Computed values

At the PBE0-D3(BJ) level, the gas-phase reaction YCl2(OMe) → YCl2 + OMe shows a reactant Y-O distance to the leaving group of 1.968 Å, a total Wiberg-Mayer bond order to the dissociating ligand of 1.03, a relaxed bond force constant k<sub>relaxed</sub> for the bond that dissociates of 352 N/m, a Bader charge of the leaving ligand in the reactant of -0.68 e and an electronic dissociation energy to unrelaxed fragments of 489 kJ mol⁻¹.